Calculated properties

formula & space group & system & method & remark & E$_{form}$ [eV] \\
\hline
Sc$_8$C$_5$ & C2/m & neutral C vacancy (VC) (site 1 of 3), 26-atom cell, Sc-rich & DFT-PBEsol & - & -0.58 \\
Hf$_2$SnS$_5$Se & - & neutral Hf vacancy (VHf) (next to 6 S) in a sheet, 27-atom cell, from the pure elements & PET-MAD-S 1.6 (machine-learned potential) & - & 7.76 \\
TaRu$_2$RhAl$_2$ & P4mm & neutral Rh vacancy (VRh) (site 2 of 2), 48-atom cell, from the pure elements & PET-MAD-S 1.6 (machine-learned potential) & - & 2.74 \\
Rb$_2$PdF$_5$ & P4/mmm & neutral F vacancy (VF) (6-fold site), 32-atom cell, from the pure elements & rev-vdW-DF2 & doubtful: it includes the strain energy of another functional's geometry & 2.53 \\
Zn$_3$STe$_2$ & P6$_3$mc & neutral S-on-Te antisite (STe) (site 1 of 2), 36-atom cell, from the pure elements & DFT-r2SCAN & - & -0.80 \\
Mg7In & C2/m & neutral Mg vacancy (next to 2 In and 10 Mg), 32-atom cell, In-rich & mBEEF & doubtful: it includes the strain energy of another functional's geometry & 0.79 \\
AlPS2Se2 & P222 & neutral S vacancy, 24-atom cell, from the pure elements & rVV10 & - & 1.82 \\
V3Ag2SbS6 & P-62m & neutral Sb-on-Ag antisite, 36-atom cell, from the pure elements & PET-OMat-S (machine-learned potential) & - & -0.03 \\
La5GaAl2 & I4/mcm & neutral Ga vacancy, 32-atom cell, from the pure elements & vdW-DF2 & doubtful: it includes the strain energy of another functional's geometry & 1.55 \\
Cd7ZnS5Se3 & P3m1 & neutral Cd interstitial, 48-atom cell, from the pure elements & r2SCAN+rVV10 & - & 2.14 \\
Ga2Al2AsSb3 & Pmm2 & neutral Sb-on-As antisite, 32-atom cell, from the pure elements & DFT-PBEsol & - & 0.43 \\
K$_2$ZnTe$_2$ & C2/c & neutral K self-interstitial ($\mathrm{K_{i}}$), 30-atom cell, from the pure elements & PET-OMat-S+D3(BJ) (machine-learned potential) & - & 0.37 \\